DFT results

ωB97M-V//PBE0-D3(BJ) predicts that the gas-phase reaction Ta(NtBu)(NEtMe)3 + HF → Ta(NtBu)F(NEtMe)2 + HNEtMe (remark: not checked against measurements) has a ΔH_rxn at 298 K of -92.3 kJ/mol, a ΔG (298 K, 1 bar) of -108 kJ/mol, a ΔG (500 K, 1 bar) of -120 kJ/mol and a ΔG (700 K, 1 bar) of -131 kJ/mol.
r²SCAN on HSE06 geometries predicts that interstitial O in HfO2 (Pca21) (charge +1, spin 1/2, about C1 symmetry, nucleus: O with 4 Hf at 2.13 to 2.30 Å, 2.54 Å from the atom with the most spin) (remark: this charge is never the stable one; the electron may be partly the host's own; in a test radical the isotropic part was over 25% off the all-electron value) has an isotropic hyperfine parameter a for ¹⁷O of -4.46 MHz and an anisotropic ¹⁷O hyperfine coupling constant b (A∥ = a + 2b) of -3.48 MHz.
transition-state theory on rev-vdW-DF2//r²SCAN+rVV10 gives the etch step (*Si)2SiF2 + HF(g) + NH3(g) → (*Si)SiF3 + *SiH + NH3(g) (HF breaking the Si-Si back bond, with NH3 as the proton's relay; once the site has reacted with 1 HF) on Si(111):H with one H per top Si (1.15 nm² surface cell) (remark: r2SCAN+rVV10 missed its lab check on barriers) a base-10 logarithm of the forward rate constant in s⁻¹ at 25 °C, with an intermediate as the initial state of 2.3, a base-10 logarithm of the forward rate constant in s⁻¹ at 250 °C, with an intermediate as the initial state of 7.1 and a base-10 logarithm of the forward rate constant in s⁻¹ at 600 °C, with an intermediate as the initial state of 9.7.
ωB97M-V//ωB97X-D3(BJ) predicts that the gas-phase dissociative electron attachment e⁻ + GaMeCl2 → GaCl2 + CH3⁻ (remark: not checked against measurements) has an E_th (thermochemical, 0 K) of 3.16 eV.
rev-vdW-DF2//r²SCAN+rVV10 gives the reaction Hf(NMe2)4 → Hf(NMe2)3* + NMe2* (Hf(NMe2)4 = tetrakis(dimethylamido)hafnium) at a full inhibitor layer of butanal (bound by butanal → C4H7O* + ½ H2; 3.8 per nm²) on bare Ru(0001) surface (1.57 nm² supercell) (remark: not checked against measurements; the inhibitors move aside, over an unknown barrier) a saddle-point energy relative to the isolated reactants of 1.89 eV, an activation barrier relative to the adsorbed state of 2.53 eV, a transition-state energy difference between the inhibited and uninhibited surfaces (inhibited − uninhibited, each at its best site) of 4.45 eV and a reaction energy before product desorption, relative to the separated reactants of 1.29 eV.
HSE06 ΔSCF predicts that an added P atom (bonded to 3 Si at 2.24 to 2.30 Å; 0.8 Å into the Si from the interface) at a Si dangling bond (backed by three Si, a centre of the Pb family) with P in place of the Si (charge 0; 0.8 Å into the Si from the interface) in a stack of SiO2/Si(001) (model 3) (remark: atoms' shifts narrowly missed their lab check; one small model of the interface) has a P 2p3/2 core-electron binding energy (CEBE) from the Si VBM, anchored to one measured line of 128.32 eV.
r²SCAN+rVV10 gives wurtzite BeO containing 4.17 at.% zinc relative to total cations (unstressed, disorder represented by a single Be46Zn2O48 quasirandom cell) a Be effective coordination number of 4.0, an average bond distance of Be to its bonded neighbors of 1.648 Å, a Zn effective coordination number of 4.0, an average bond distance of Zn to its bonded neighbors of 1.884 Å, an O effective coordination number of 3.9 and an average bond distance of O to its bonded neighbors of 1.651 Å.
optB88-vdW//rev-vdW-DF2 predicts that the reaction Al(C2H5)2(Cp)* → Al(C2H5)(Cp)* + C2H5* on Al-terminated γ-TiAl(110) (remark: this method puts whole depositions too far uphill) has an energy of reaction with all species adsorbed separately of -0.21 eV.
LAK on r²SCAN geometries gives a Zn atom (bonded to 4 O; 3.78 Å from the defect) at an O vacancy (charge 0; the missing O was bonded to 1 In, 1 Ga and 2 Zn; nearest metals Ga at 1.7 Å, Zn at 1.7 Å, In at 1.8 Å, Zn at 2.3 Å and In at 3.4 Å) in amorphous In-Ga-Zn-O (In:Ga:Zn = 1:1:2) (remark: such values missed their lab check; a learned potential made the glass) a ⁶⁷Zn NQCC (C_Q) of 34.7 MHz.
PBEsol ΔSCF on r²SCAN+rVV10 geometries gives an S atom (bonded to 2 H, and to Ga of the surface; donating an H bond to O) of intact adsorbed H2S on clean amorphous InGaZnO4 (areal coverage of 0.86 per square nanometer) (remark: not checked against measurements; one small patch, and a learned potential made the glass; at best metastable, as a reacted form is lower) a ΔBE(S 2p3/2) vs. gas-phase H2S (reference S bonded to 2 H) of -0.73 eV.
rev-vdW-DF2 predicts that the reaction MoH2Cp2* → MoH2(Cp)* + (Cp)* on Si-terminated hexagonal MoSi2(10-11) (remark: DFT didn't follow the whole path) has a Mo-C separation at the saddle point for the dissociating bond of 3.51 Å, a magnitude of the imaginary frequency at the transition state in the rigid-slab approximation of 75 cm⁻¹, a Bader charge on the adsorbate in the transition state (net) of -0.10 e and a zero-point energy contribution to the forward activation barrier of -0.11 eV.
LAK on r²SCAN geometries gives an O atom (bonded to 3 In and 1 Zn; 3.36 Å from the defect) at an O vacancy (charge +2; the missing O was bonded to 3 In and 1 Zn; nearest metals In at 2.2 Å, In at 2.6 Å, Zn at 2.7 Å, In at 2.7 Å and In at 3.3 Å) in amorphous In-Ga-Zn-O (In:Ga:Zn = 2:1:1) (remark: such values missed their lab check; a learned potential made the glass; includes a lasting rearrangement of the glass) a NQCC C_Q for ¹⁷O of 2.42 MHz.
DFT-PBEsol gives Si substituting for Ni at the coincidence interface of NiAl(110) with Si-terminated 3C-SiC(111) (1 solute per 1.16 nm², 10:14 surface unit cell match, twist angle 10.9°, SiC strain 1.4% and -0.6%) (remark: the same calculation in r2SCAN missed its lab check; an idealized interface, with no sites tried inside the SiC; includes a transfer of charge that parted faces wouldn't have) a ΔW_sep per solute atom (Rice-Wang), solute on the SiC fracture surface, negative for embrittlement of -1.02 eV.
B2GP-PLYP-D3(BJ)//ωB97X-D3(BJ) gives the CoF⁻ + H dissociation channel of electron attachment to an isolated CoHF molecule (remark: not checked against measurements) an E_th (thermochemical, 0 K) of 1.50 eV.
ωB97M-V without VV10//ωB97X-D3(BJ) predicts that gaseous Sn(hmds)2 (name: bis(bis(trimethylsilyl)amido)tin) (remark: not checked against measurements) has a mean static electronic polarisability of 44.0 Å^3.
HSE06 (partly with r²SCAN force constants) + T-matrix and Boltzmann transport predicts that substitutional vanadium on the Ge site in zinc-blende Ge0.5Si0.5 (ordered cell, q = -1, 2 unpaired spins, no phonon-electron scattering, n_def = 1e20 cm⁻³, 300 K, BTE-RTA) (remark: the same calculation in r2SCAN missed its lab check on dopants that give free carriers; leaves out scattering by the defect's spin or reorientation; from a small supercell, whose images affect the defect strongly; the real, disordered material conducts heat much less well) has a 50% accumulation frequency of the lattice thermal conductivity of 1.7 THz and a cutoff phonon mean free path for 50% accumulation of κ_lat of 600 nm.
DFT-r2SCAN gives Ta-vacancy-assisted migration of Ta-site Si in theta-TaN (path: the lowest for long-range travel within one plane) (remark: not checked against measurements) a migration energy of 3.77 eV, a volume of migration, defined as +∂E_m/∂p of 3.9 Å^3, a strain derivative of the migration barrier for biaxial strain in the (001) plane (tensile positive) of -173 meV/%, a minimum strain derivative of the migration barrier over orientations, uniaxial stress along [100] (tensile strain positive) of -95 meV/% and a max. dE_m/dε over orientations (uniaxial stress ∥ [100], tensile ε > 0) of 6 meV/%.
optB88-vdW//rev-vdW-DF2 gives BC on Si-terminated C54-TiSi2(111) (remark: the same calculation in rev-vdW-DF2 missed its lab check) an E_f [BH3(g)/CH4(g)/H2(g) reference] of 0.52 eV.
r²SCAN+rVV10 predicts that a Pca2_1 ZrO2 (010) slab in vacuum (6 cation layers) (polar axis: c, adsorbed NH3: 1 per face, cell area: 27 Å²) (remark: not checked against measurements; sensitive to the arrangement of H; the k-mesh can miss a band edge) has an IP (average of both sides) of 5.50 eV, an electron affinity referenced to the mean vacuum level of the two surfaces of 1.26 eV and a calculated band gap E_g (counting any surface states) of 4.2 eV.
r²SCAN+rVV10 gives vacancy-compensated Sr-doped Pca2₁ HfO2, Sr on 3.12% of cation sites and vacancies on 1.56% of O sites (Hf31SrO63 SQS supercell, one configuration, matched to the polar phase's (111) plane at -3% biaxial strain, own lowest-energy orientation) (remark: not checked against measurements) a calculated band gap E_g (counting any defect levels) of 4.2 eV.
DFT-PBEsol gives randomly placed Al atoms on W sites in W (Im-3m) (6.0 per 100 lattice sites) an RMS atomic displacement from lattice sites of 0.03 Å and a largest principal strain against the perfect crystal at equal volume (in any cell, uncertain by up to 2 points) of 0.1 %.
ωB97M-V//ωB97X-D3(BJ) predicts that gaseous NI (name: nitrogen monoiodide) (remark: spin-contaminated) has a cation energy change on optimisation from the neutral molecule's geometry of -0.09 eV.
RPBE on PBEsol geometries predicts that Pd on Mo's site at the 1/2⟨111⟩ edge dislocation in Mo (Im-3m) (Burgers vector 1/2⟨111⟩, line along ⟨112⟩, glide plane (110), one defect per 7.7 Å of line) (remark: the same calculation in r2SCAN missed its lab check in other metals) has a defect–dislocation interaction energy, with attraction counted as positive of 0.91 eV.
r²SCAN+rVV10 gives GaMe3 adsorbed on fluorinated anatase TiO2(101), with 5.2 terminal F and 5.2 bridging F per nm² (molecular adsorption, coverage 0.86 nm⁻²) (remark: not checked against measurements; the gap nearly closes, so it's sensitive to the cell and method) an adsorption energy, negative when adsorption is favourable of -0.50 eV.
binary-encounter-Bethe (BEB) theory on Hartree-Fock orbitals with an ωB97M-V threshold predicts that gaseous TaCl5(py) (name: pentachloro(pyridine)tantalum) (remark: not checked against measurements; Hartree-Fock's electronic state may differ from DFT's) has a 100 eV total electron ionisation (EI) cross-section of 28.9 Å², a 200 eV total electron ionisation (EI) cross-section of 22.9 Å², a 500 eV total electron ionisation (EI) cross-section of 13.4 Å² and a 1000 eV total electron ionisation (EI) cross-section of 8.10 Å².
r²SCAN on HSE06 geometries gives a B_Si-V_O pair in alpha-quartz SiO2 (charge 0, spin 1/2, about C1 symmetry, nucleus: O with 1 B at 1.36 Å and 1 Si at 1.61 Å, 3.95 Å from the atom with the most spin) a ¹⁷O C_Q of -6.14 MHz and a net spin within the atom's Voronoi cell of 0.014 electrons.
scalar-relativistic MP2 predicts that an isolated pair of neutral Ti and Br atoms (lowest electronic state found, relative to the separate atoms) (remark: not checked against measurements) has an interaction potential at an internuclear distance of 0.4 Å of 2615.7 eV, an interaction potential at an internuclear distance of 0.45 Å of 1828.2 eV, an interaction potential at an internuclear distance of 0.5 Å of 1316.7 eV, an interaction potential at an internuclear distance of 0.6 Å of 744.8 eV, an interaction potential at an internuclear distance of 0.7 Å of 457.8 eV and an interaction potential at an internuclear distance of 0.8 Å of 291.6 eV.
binary-encounter-Bethe (BEB) theory on Hartree-Fock orbitals with an ωB97M-V threshold gives gaseous MoCpBr (name: bromo(cyclopentadienyl)molybdenum) (remark: not checked against measurements; Hartree-Fock's electronic state may differ from DFT's) a 8 eV total electron ionisation (EI) cross-section of 0.156 Å², a 10 eV total electron ionisation (EI) cross-section of 0.544 Å², a 12 eV total electron ionisation (EI) cross-section of 1.93 Å², a 15 eV total electron ionisation (EI) cross-section of 4.52 Å², a 20 eV total electron ionisation (EI) cross-section of 8.81 Å² and a 30 eV total electron ionisation (EI) cross-section of 14.6 Å².
r²SCAN+rVV10//rev-vdW-DF2 gives the reaction Co(acac)2(g) + Si2H6(g) → CoSi2(s) + 3 C2H2(g) + 4 CO(g) + 7 H2(g) (acac: acetylacetonate) (remark: this method missed its lab check, putting depositions too far uphill) an electronic energy of reaction of 12.89 eV, a Δ_rG at 200 °C, p_i = 1 bar for every gas of 3.46 eV, a Δ_rG at 300 °C, p_i = 1 bar for every gas of 1.81 eV and a Δ_rG at 400 °C, p_i = 1 bar for every gas of 0.15 eV.
optB88-vdW//rev-vdW-DF2 predicts that the reaction Ir(cod)(Cp)* + H* → Ir(cod)* + CpH* on Ir(211) (cod: 1,5-cyclooctadiene) (remark: the same calculation in rev-vdW-DF2 missed its lab check; the path may rise further; only an estimate, as no saddle converged) has an E_act vs. separately adsorbed reactants of 1.12 eV.
rev-vdW-DF2 gives the step Al(N(CH3)2)Cl2* → AlCl2* + N(CH3)2* on the Al/Ni-terminated NiAl(110) surface (remark: this method missed its lab check) a reaction barrier measured from the adsorbed reactant of 0.95 eV and a saddle-point energy with respect to the gaseous reactant of -1.22 eV.
DD-PBE0 on HSE06 geometries predicts that an O_C-V_Si pair in 3C-SiC (3C polytype, charge +1, spin 3/2, about C3v symmetry, nucleus: C with 4 Si at 1.88 to 1.89 Å, 2.91 Å from the atom with the most spin, mean of 3 alike) (remark: a state with opposed spins is lower; not HSE06's ground state) has a ¹³C isotropic hyperfine parameter a_iso of 5.70 MHz, a ¹³C anisotropic hyperfine parameter b (A∥ = a + 2b) of 1.72 MHz and a net spin within the atom's Voronoi cell of 0.046 electrons.